In2Pt3 (space group P63/mmc, #194), Sn_In (site 1 of 3), 1 out of 16 by DFT (PBEsol) → ΔE_sub 0.01 eV
Pt2Si (diplatinum silicide) (space group P31m, #157), Nb_Pt (11-fold site), 1 out of 18 by DFT (PBEsol) → ΔE_sub 0.10 eV
ordered Sc0.125In0.875N (space group C2/m, #12), O_N (site 1 of 4), 1 out of 16 by vdW-DF-cx (remark: doubtful: it includes the strain energy of another functional's geometry) → ΔE_sub -2.48 eV
Co2ZrSi2 (space group I4/mmm), Bi substituting for Zr, 1 in 5 by TM → ΔE_sub 4.50 eV
RuSn2 (space group I4/mcm, #140), As_Sn, 1 out of 16 by r2SCAN meta-GGA → ΔE_sub 0.01 eV
In3N2P (space group Cmc21, #36), Ga_In (site 3 of 3), 1 out of 12 by HSE06 hybrid DFT → ΔE_sub -0.43 eV
CaInB2O6 (space group R-3), Si substituting for In, 1 in 4 by MACE-MPA-0 (machine-learned potential) → ΔE_sub -4.48 eV
Ni3Sn (space group P63/mmc), Sb substituting for Sn, 1 in 6 by r2SCAN meta-GGA → ΔE_sub 0.11 eV
ordered In0.125Ga0.875P0.25As0.75 (space group Cm, #8), Sb_As (site 3 of 6), 1 out of 12 by r2SCAN meta-GGA → ΔE_sub 0.63 eV
Ir3Ru (space group P4/mmm, #123), Pd_Ir (next to 8 Ir and 4 Ru), 1 out of 24 by PET-OMat-S (machine-learned potential) → ΔE_sub 0.58 eV
MgCN2 (space group R-3m), As substituting for N, 1 in 32 by DFT-LDA (remark: doubtful: it includes the strain energy of another functional's geometry) → ΔE_sub 5.00 eV
Mo2V2S5Te3 (space group P3m1), I substituting for Te (site 1 of 3), 1 in 9 by HSE06 hybrid DFT (remark: doubtful: it includes the strain energy of another functional's geometry) → ΔE_sub 0.80 eV
CoGeMn2 (space group F-43m, #216), Rh_Ge, 1 out of 8 by r2SCAN meta-GGA → ΔE_sub -0.16 eV
InO4Sn (space group I-4m2, #119), Ge_Sn, 1 out of 5 by PET-MAD-S 1.6 (machine-learned potential) → ΔE_sub 0.15 eV
UAu2Sn (space group R-3m), Al substituting for Sn, 1 in 8 by MACE-MPA-0 (machine-learned potential) → ΔE_sub -0.31 eV
GaS (gallium monosulfide) (space group R-3m, #166), Cu_Ga, 1 out of 14 by PET-OMat-S+D3(BJ) (machine-learned potential) → ΔE_sub 1.84 eV
Bi5La3Ti (space group P63/mcm, #193), Ca_La, 1 out of 12 by r²SCAN+SOC (remark: doubtful: it includes the strain energy of another functional's geometry) → ΔE_sub 0.73 eV
cubic dititanium carbide, Y_Ti, 1 out of 32 by mBEEF (remark: doubtful: it includes the strain energy of another functional's geometry) → ΔE_sub 1.66 eV
BFS (space group P21/m, #11), Br_S, 1 out of 16 by r²SCAN+D3(BJ)-ATM (remark: doubtful) → ΔE_sub 2.18 eV
Ag4In5 (space group C2/m, #12), Pb_In (10-fold site), 1 out of 15 by DFT (PBEsol) → ΔE_sub 0.13 eV
Mn2FeGe (space group P4/mmm), Ti substituting for Mn, 1 in 16 by PET-OMat-S (machine-learned potential) → ΔE_sub -0.60 eV
CClO2Pb (space group C2/m, #12), B_C, 1 out of 8 by r²SCAN+rVV10 (remark: doubtful: it includes the strain energy of another functional's geometry) → ΔE_sub -0.70 eV
tetragonal AlPt3 (space group P4/mbm, #127), Be_Pt (site 3 of 3), 1 out of 24 by r2SCAN meta-GGA → ΔE_sub -0.28 eV
Al2Hf2Ni3Pd (space group P-4m2, #115), Mn_Ni (site 2 of 3), 1 out of 12 by r²SCAN+rVV10 → ΔE_sub 0.90 eV